Formula & Space group & Functional & C$_{abs}$/V of a small sphere in water (400–700 nm) [μm²/μm³] & C$_{abs}$/V of a small sphere in water (700–1350 nm) [μm²/μm³] \\
\hline
AuCo$_{4}$Ta & F$\bar{4}$3m & DFT (r2SCAN) & 12 & 4.1 \\
skutterudite PrRu₄As₁₂ & - & DFT (r2SCAN) & 6.1 & 1.8 \\
AsTi$_{2}$Zr & Cmcm & DFT (r2SCAN) & 13 & 5.0 \\
LaPRh$_{2}$Sn & P4/nmm & DFT (r2SCAN) & 16 & 6.4 \\
Au₂HoSi₂ & I4/mmm & DFT (r2SCAN) & 13 & 6.1 \\
IPdTe & P4$_{2}$/mmc & r2SCAN+rVV10 & 30 & 2.7 \\
θ-copper dialuminide & - & DFT (r2SCAN) & 8.0 & 3.3 \\
InSn & P2$_{1}$/m & DFT (r2SCAN) & 4.9 & 1.5 \\
PdPt$_{3}$Ta & C2/c & DFT (r2SCAN) & 9.4 & 4.4 \\
MgPd$_{2}$Pt$_{5}$ & I4/mmm & DFT (r2SCAN) & 12 & 2.7 \\
RuZr$_{3}$ & Immm & DFT (r2SCAN) & 13 & 4.3 \\
LaMg2Pt & Cmcm & DFT (r2SCAN) & 20 & 5.8 \\
TbAl4 & Imma & DFT (r2SCAN) & 8.9 & 3.2 \\
Hf4Sn2CN & P-3m1 & DFT (r2SCAN) & 15 & 6.3 \\
Al$_{4}$ScY$_{5}$ & P4/mmm & DFT (r2SCAN) & 13 & 3.3 \\
CuNi$_{2}$Ti & Pmmn & DFT (r2SCAN) & 11 & 4.0 \\